* single Ir adatom on a free-standing pristine 1H-TaS2 monolayer, saddle-point geometry for through-sheet diffusion: rev-vdW-DF2 energy required to deform the sheet 5.54 eV
* NaCl-type Al0.75Sc0.25N with Hf on 18.8% of cation sites, compensated by 6.25% cation-site vacancies, σ = 0, single SQS configuration, Al24Sc12Hf9N48: HSE06 on r2SCAN+rVV10 geometries (remark: the same calculation in r2SCAN+rVV10 missed its lab check) total energy difference with respect to the wurtzite phase 11.8 meV per formula unit
* MgO, point defect C_Mg, charge state +2, off-center C, free-carrier scattering neglected, defect concentration 1×10²⁰ cm⁻³: HSE06 (partly with r2SCAN force constants) + T-matrix and Boltzmann transport (remark: the same calculation in r2SCAN missed its lab check on dopants that give free carriers; the defect's scattering is probably a little low) lattice thermal conductivity at room temperature with defect scattering from force-constant changes only 35.9 W/(m·K)
* underdense amorphous InGaZnO4 of density 5.53 g/cm³, O atom (bonded to 1 In, 1 Ga and 1 Zn; 3.18 Å from the defect) at an O vacancy holding two H (charge 0; as two H on metals; the missing O was bonded to 3 In and 1 Ga; nearest metals Ga at 1.9 Å, In at 2.3 Å, In at 2.4 Å, In at 2.8 Å and In at 3.6 Å): LAK on r2SCAN geometries (remark: such values missed their lab check; a learned potential made the glass; includes a lasting rearrangement of the glass) ¹⁷O quadrupole coupling constant (C_Q) 3.74 MHz